Computed values

crystal	symmetry	functional	remark	E_form [eV atom⁻¹]
GeSiO4	Ima2	MACE-MPA-0+D3(BJ) (machine-learned potential)	-	-2.33
ordered In0.5Ga0.5S	P63mc	PBE+D3(BJ)	-	-0.64
ordered Hf0.25Zr0.375Ti0.375N	P2/m	SevenNet-l3i5 (machine-learned potential)	-	-1.72
GaSbSeTe2	R3m	PBE+D3(BJ)	-	-0.21
PdMoTe4	P2/m	PET-OMat-S (machine-learned potential)	doubtful: it includes the strain energy of another functional's geometry	-0.14
W3NbS4Te4	P3m1	DFT-LDA	doubtful: it includes the strain energy of another functional's geometry	-0.56
Ba2CaTa3O9	P4/mmm	DFT (PBE)	doubtful: it includes the strain energy of another functional's geometry	-2.90
wurtzite tin carbide	P63mc	rev-vdW-DF2	-	0.75
ordered InTe0.5Se0.5	P3m1	PET-OMAD-S+D3(BJ) (machine-learned potential)	-	-0.30
HfNbN2	R-3m	PET-OMAD-S (machine-learned potential)	-	-1.57
SnPtTe4	P3m1	TPSS	doubtful: it includes the strain energy of another functional's geometry	-0.24
Ge2Ga2Te5	Cm	PET-OMat-S (machine-learned potential)	-	-0.10